Calculated properties

| formula | symmetry | case | method | result |
|---|---|---|---|---|
| SnZrSe$_4$ | P2/c, #13 | 2D slab, 2 layers | HSE06+D3 | IP 6.58 eV |
| Sn$_2$AuPdLa | P4/nmm, #129 | neutral V$_\text{Au}$, 30-atom cell, from the pure elements | MACE-MPA-0 (machine-learned potential) | E$_{form}$ 0.90 eV |
| AlRuZr$_4$C$_2$ | P$\bar{6}$m2, #187 | (11$\bar{2}$0) slab, 4.9 Å film | PBEsol | near-Fermi-level density of states (DOS, window half-width ≈ 0.2 eV) 0.864 states/eV per atom |
| CuScBaSe$_3$ | P2$_1$/m, #11 | - | PET-OMat-S+D3(BJ) (machine-learned potential) | G$_{VRH}$ 31.89 GPa; Young's modulus (Voigt–Reuss–Hill average) 79.54 GPa; Poisson's ratio (Voigt–Reuss–Hill average) 0.247; polycrystalline longitudinal sound velocity 4.156 km s⁻¹; transverse acoustic velocity v$_T$ in polycrystalline form 2.409 km s⁻¹; Debye temperature from elastic constants 274.8 K |
| Zn$_2$Cd$_5$Te$_7$ | R3m, #160 | neutral Te$_\text{i}$, 42-atom cell, from the pure elements | PET-OMat-S+D3(BJ) (machine-learned potential) | E$_{form}$ 1.38 eV |
| In$_4$Rh$_5$Mn | P4/mmm, #123 | - | PBEsol | near-Fermi-level density of states (DOS, window half-width ≈ 0.2 eV) 0.431 states/eV per atom; spin polarisation near the Fermi level 15.34 %; maximum atom-resolved spin moment 3.768 μ_B |
| D022 tantalum trialuminide | - | Pd$_\text{Al}$ (site 2 of 2), 1 in 27 | r2SCAN | near-Fermi-level density of states (DOS, window half-width ≈ 0.4 eV) 0.258 states/eV per atom |
| CoScH$_3$ | Cmcm, #63 | (100) slab, 6.9 Å film | PBEsol+DMFT | maximum long-time d-shell magnetic moment in the paramagnetic phase 0.378 μ_B; max. d-shell μ$_{inst}$ 1.422 μ_B |